Simulation summary

Ti5NbC6 (C2/m), single Nb ↔ Ti site swap, charge: 0
functional: DFT-r2SCAN
defect formation energy E_form of a closely spaced antisite pair: 0.06 eV

SiAsSe3 (R-3), single As ↔ Si site swap, charge: 0
functional: r2SCAN+rVV10
defect formation energy E_form of a closely spaced antisite pair: 1.85 eV

HfZrO4 (P-4m2), Hf and Zr on each other's sites, charge: 0
functional: DFT-r2SCAN
defect formation energy E_form of a closely spaced antisite pair: -0.01 eV

HoWB4 (Pbam), B and W on each other's sites, charge: 0
functional: DFT-r2SCAN
defect formation energy E_form of a closely spaced antisite pair: 6.53 eV